DFT results

According to r2SCAN+SOC, neutral V_Mg (next to 4 Ga and 8 Mg) in Mg₅In₂Ga in C2/m, monoclinic (32-atom cell, chemical potentials of the pure elements) (remark: doubtful: it includes the strain energy of another functional's geometry) has a formation energy E_f of 0.4 eV.